Q: What does r2SCAN meta-GGA give for a vacancy on the Si site near the SiO2-on-4H-SiC(1-100) interface (interface 2, 5.6 Å deep in SiC (4H polytype), site with C coordination number 4) (remark: one site in one model; the same calculation in HSE06 missed its lab check)?
A: The effective correlation energy U_eff at charge state -2 is 0.40 eV and the effective correlation energy U_eff at charge state -3 is 0.48 eV.

Task: estimate the HSE06 on r²SCAN geometries result for a Zn atom (bonded to 5 O; to 4 O without the defect; 3.09 Å from the defect) at an O vacancy with one H 2.8 Å away (charge -1; as H on metal; the missing O was bonded to 3 Ga; the metals nearest to the vacant site are Ga at 1.5 Å, Ga at 1.6 Å, Ga at 2.3 Å, Ga at 2.9 Å and Ga at 3.1 Å) in amorphous Ga-Zn-O with Ga:Zn = 5:1 (remark: such values missed their lab check; a learned potential made the glass; metals trap two of the electrons).
Answer: zinc-67 quadrupolar coupling C_Q 12.8 MHz

Q: What does r2SCAN meta-GGA give for an O atom (bonded to 2 In and 1 Ga; 2.61 Å from the defect) at interstitial H (charge -1; as H on metal; nearest metals In at 1.8 Å, In at 2.1 Å, In at 2.8 Å, Ga at 3.1 Å and In at 3.2 Å) in amorphous In-Ga-Zn oxide (In:Ga:Zn = 2:1:1) (remark: such values missed their lab check; a learned potential made the glass; usually not the lowest form at this charge)?
A: The oxygen-17 quadrupolar coupling C_Q is 4.97 MHz and the EFG tensor asymmetry is 0.21.

Q: What does RPBE + harmonic transition-state theory on rescaled r²SCAN geometries and vibrations give for interstitial oxygen (O_i) diffusion in MoSi2 [I4/mmm, tetragonal] (1 bar O2 atmosphere, fastest transport direction, lying in the (001) plane, ideal dilute solution assumed, compound formation excluded) (remark: not checked against measurements)?
A: The log₁₀ of the permeability Φ (atoms m⁻¹ s⁻¹) at 100 °C is -13.1, the log₁₀ of the permeability Φ (atoms m⁻¹ s⁻¹) at 400 °C is 0.9 and the log₁₀ of the permeability Φ (atoms m⁻¹ s⁻¹) at 800 °C is 7.5.

Task: estimate the LC-ωPBE-D3(BJ)/SMD//B3LYP-D4 result for the Si–Si bond-breaking reaction between water and Si(OH)3-Si(GeH3)3 (a cluster representing SiGe) under aqueous conditions (direct pathway with no adduct intermediate, in pure water, 3 extra water molecules treated explicitly) (remark: this method missed its lab check).
Answer: ΔG of the reactant complex vs. separated reactants (25 °C) 5.1 kJ/mol, Gibbs free energy of TS1 (Si–O formation, Si–Si cleavage and H transfer) relative to the separated reactants at 25 °C 96.8 kJ/mol, Gibbs energy with respect to the infinitely separated reactants of the intermediate with the bond cleaved and a new group attached to the centre at 25 °C 64.5 kJ/mol, ΔG(separated reactants → TS2) at 25 °C (H transfer) 64.2 kJ/mol and ΔG(separated reactants → product complex) at 25 °C -69.9 kJ/mol

Task: estimate the harmonic transition-state theory on rev-vdW-DF2 result for the reaction RuCp2* → Ru(cyclo[CCHCHCHCH])(Cp)* + H* on Ru(10-15) precovered with 11.8 H per nm² (1.69 nm² cell) (remark: this method missed its lab check on clean surfaces' barriers; an adsorbate's ring lies on the surface, and has nearly left its metal; may be too fast, as any rise to the separated fragments isn't counted).
Answer: log10 k_fwd (s⁻¹) at 200 °C 9.0, log10 k_fwd (s⁻¹) at 300 °C 9.8 and log10 k_fwd (s⁻¹) at 400 °C 10.3

Task: estimate the HSE06 hybrid DFT result for ruthenium on the tin site in rutile SnO2 [P4_2/mnm, tetragonal] (charge 0, spin 1, about D2h symmetry, nucleus: O with 1 Ru at 1.99 Å and 2 Sn at 2.10 Å, 1.99 Å from the atom with the most spin, mean of 2 alike).
Answer: smallest-magnitude principal value of the ¹⁷O hyperfine tensor 1.14 MHz, oxygen-17 hyperfine interaction tensor eigenvalue with the middle absolute value 6.84 MHz, ¹⁷O HFC principal value Aii (greatest in magnitude) -10.6 MHz and core-polarisation term of the isotropic ¹⁷O HFCC 4.93 MHz

Task: estimate the HSE06 on r²SCAN geometries result for an O atom (bonded to 3 Ga at 1.84 to 1.98 Å) in amorphous In-Ga oxide (In:Ga = 1:5) (defect-free, quenched sample 7) (remark: such values missed their lab check; a learned potential made the glass).
Answer: oxygen-17 quadrupolar coupling C_Q 5.16 MHz

Task: estimate the ωB97X-D3(BJ) result for the reactant adduct in the vapor-phase protolysis step ScBrF2 + HF → ScF3 + HBr (singlet state).
Answer: entropy change from the isolated reactants at 298 K and 1 bar -130.0 J/(mol K) and Hirshfeld partial charge summed over the first reactant's atoms -0.11 e

Task: estimate the ωB97M-V//r²SCAN+rVV10 result for OH on GaN(10-10) with each top-layer Ga capped by one F and each top-layer N by one H (molecular adsorption, coverage 1.01 nm⁻²) (remark: not checked against measurements; a bond of the surface opens).
Answer: electronic adsorption energy ΔE_ads, exothermic negative -0.49 eV

Q: What does r²SCAN ΔSCF on r²SCAN+rVV10 geometries give for a Cr atom (bonded to 6 C) of intact adsorbed Cr(CO)6 on clean NiSi(010) (Pnma setting, b the shortest axis) (adsorbate coverage of 0.89 per nm²) (remark: not checked against measurements; the thin slab distorts; the surface is metastable, as it has a lower form; at best metastable, as a reacted form is lower; less sure for a transition metal in a compound)?
A: The EB(Cr 2p3/2) + Φ(adsorbate-free surface) − EB(Cr 2p3/2 of Cr bonded to 6 C in gas-phase Cr(CO)6) is -2.51 eV, the Cr 2p3/2 binding-energy shift excluding final-state relaxation, with the pre-adsorption surface work function added (reference: Cr bonded to 6 C in gas-phase Cr(CO)6) is -0.32 eV and the final-state (FS) term of the Cr 2p3/2 CLS (ref. Cr bound to 6 C in Cr(CO)6 gas, adsorbate-free surface WF added) is -2.19 eV.

Q: What does DFT (PBEsol) give for interstitial C hopping along the Σ3 (112)[1-10] symmetric tilt grain boundary in RhAl with the CsCl structure (remark: not checked against measurements)?
A: The segregation energy referenced to the identical defect in bulk RhAl (negative values favor segregation) is -1.91 eV.

Task: estimate the r2SCAN meta-GGA result for P on Ge's site next to a vacancy of Ge in α-quartz GeO2 [P3121] (charge -1, C1 symmetry, local vibrational mode: the 5th highest of 6 found about its light atoms, in a phonon gap) (remark: further local modes may be missing; may lie within the host's longitudinal optical band).
Answer: modal KE fraction (O neighbour, 1.60 Å from defect P) 0.37, modal KE fraction (O neighbour, 1.59 Å from defect P) 0.17, fraction of the mode's kinetic energy localized on the defect's P atom 0.14, modal KE fraction (O neighbour, 1.46 Å from defect P) 0.11, fraction of the mode's kinetic energy on a nearby Ge atom 0.04 and modal KE fraction (O neighbour, 1.56 Å from defect P) 0.04

Q: What does HSE06 on r²SCAN geometries give for a Zn atom (bonded to 4 O; 2.74 Å from the defect) at an O vacancy holding one H (charge +1; as H on metal; the missing O was bonded to 4 Zn; nearest metals Zn at 1.8 Å, Zn at 1.9 Å, Zn at 2.6 Å, Zn at 2.7 Å and Zn at 3.1 Å) in amorphous Ga-Zn oxide (Ga:Zn = 1:5) (remark: such values missed their lab check; a learned potential made the glass; the sign means little, as η is near 1)?
A: The zinc-67 quadrupolar coupling C_Q is -26.1 MHz.

Task: estimate the optB88-vdW//rev-vdW-DF2 result for CH2OH adsorbed on Ir(111) precovered with 1.9 hfac per nm² (1.61 nm² cell, hfac: hexafluoroacetylacetonate) (remark: the same calculation in rev-vdW-DF2 missed its lab check on clean surfaces; the clean surface's cell may differ in width).
Answer: E_ads − E_ads(clean surface), positive if weaker -0.01 eV

Q: What does rev-vdW-DF2 give for the surface reaction W(C2H4)Br_ads → WBr_ads + C2H4_ads over W(110)?
A: The dTS(W-C), breaking bond is 3.65 Å, the magnitude of the TS imaginary frequency with the slab atoms held fixed is 56 cm^-1, the net Bader charge of the adsorbate at the transition state is -1.01 e and the change in forward activation energy on including zero-point energy is -0.02 eV.